DFT results

substitution of Ti by Ru at the coherent interface formed by C54 TiSi2(001) and the O-terminated (0001) surface of α-quartz SiO2, most stable site, one solute atom per 0.59 nm², matched at 1:1 surface cells, rotated by 0.1°, SiO2 strained by -2.9% and -3.4%, with a the shortest axis and c the longest | DFT (r2SCAN) (remark: an idealized interface, with no sites tried inside the SiO2) | nearest Si neighbor distance of the Ru solute 2.38 Å | nearest O neighbor distance of the Ru solute 2.58 Å | nearest Ti neighbor distance of the Ru solute 3.05 Å | Bader partial charge of the Ru impurity atom -0.76 e | atomic volume of the Ru solute (Voronoi) 13.6 Å3